MACE-MPA-0 (machine-learned potential) gives tetragonal GePRh<sub>2</sub>Y (#107) a volume of 16.6 Å³/atom.